Simulation summary

- zinc-blende Ge0.5Si0.5, sulfur at the germanium position, modeled as ordered, uncharged defect: PBEsol (remark: rough, as its electronic state depends on the k-points) radial distance R of the 4 nearest Si atoms from S 2.46 Å